- tetragonal SnTiSi2O8 (space group P-4m2, #115): rigid-ion Morse (force field) Hill-averaged shear modulus GH 25.99 GPa, VRH-averaged elastic modulus E 71.91 GPa, elastic stiffness coefficient c11 151.2 GPa, elastic stiffness coefficient c12 62.30 GPa, elastic stiffness coefficient c13 93.12 GPa, elastic stiffness coefficient c33 125.0 GPa
- zincblende MgS: LDA+U theoretical electronic band gap 3.18 eV